Simulation summary

* trigonal FeMo₂ [#164], P-3m1 ordered phase, 42% dissimilar pairs: PET-OMat-S (machine-learned potential) energy per atom referenced to the P-3m1-ordered phase with 67% unlike pairs -28.46 meV atom⁻¹